DFT results

- MgSnO2 (space group P21/m), (010) surface, 3.5 Å film: r2SCAN (remark: doubtful: it includes the strain energy of another functional's geometry) surface energy 0.9 J/m2
- (100)-oriented LiZnPS$_4$ surface (space group No. 82), 8.6 Å film: PET-OMat-S (machine-learned potential) surface energy 0.2 J/m2
- (010)-oriented TiO$_2$ surface (space group No. 62), 9.4 Å film: PBE+rVV10L (remark: doubtful: it includes the strain energy of another functional's geometry) surface energy 0.6 J/m2; vs expt.: TiO2 (rutile, P42/mnm): mean surface energy = 2.2 J/m² (calorimetry)
- (100)-oriented Sc$_2$AlN$_3$ surface (space group No. 36), 10.6 Å film: PET-OMat-S (machine-learned potential) surface energy 1.4 J/m2
- (010)-oriented PdNiSi$_2$ surface (space group No. 59), 8.2 Å film: r2SCAN surface energy 1.4 J/m2
- (010)-oriented CdZn$_2$O$_3$ surface (space group No. 44), 10.2 Å film: SevenNet-0 (machine-learned potential) surface energy 0.8 J/m2
- (11-20)-oriented ScAlO$_3$ surface (space group No. 161), 10.2 Å film: rigid-ion Morse (force field) surface energy 2.1 J/m2
- MgO (space group Fm-3m), (001) surface, 12.5 Å film: r2SCAN surface energy 1.1 J/m2; vs expt.: surface energy = 1.2 J/m² ((001) face, extrapolated to 0 K)
- (100)-oriented IrSbS surface (space group No. 31), 11.5 Å film: LDA surface energy 1.7 J/m2
- ilmenite-type MgSnO3 (space group R-3), (0001) surface, 9.4 Å film: PBEsol surface energy 1.0 J/m2
- (11-20)-oriented Si$_2$CGe surface (space group No. 156), 5.1 Å film: SevenNet-0 (machine-learned potential) surface energy 0.6 J/m2
- (11-20)-oriented BaCu$_2$Ga surface (space group No. 166), 4.3 Å film: PBE surface energy 0.7 J/m2